DFT results

1. InGaZnO4 [P2/m], Al on Ga's site next to interstitial F, Ga and Zn ordered in rows, charge 0, spin 1/2, about C1 symmetry, nucleus: Ga with 5 O at 1.87 to 2.14 Å, 3.44 Å from the atom with the most spin: PBEsol on HSE06 geometries (remark: the isotropic part lacks core polarization) A_iso(⁶⁹Ga) -31.6 MHz, axial hyperfine coupling constant b of ⁶⁹Ga (with A∥ = a + 2b) 1.24 MHz
2. OH-terminated amorphous SiO2 (4.1 OH nm⁻²), Mo(CO)6 adsorbed on a full inhibitor layer of trimethoxy(propyl)silane (bound by Si(nPr)(OMe)3 + H* → SiC5H13O2* + CH4O; 2.8 per nm²), less one molecule per cell,, lateral cell area: 1.45 nm²: optB88-vdW//r²SCAN+rVV10 (remark: not checked against measurements; one patch of a glass that a learned potential made; the slab has a lower form) adsorption energy of the intact molecule, negative when bound -0.93 eV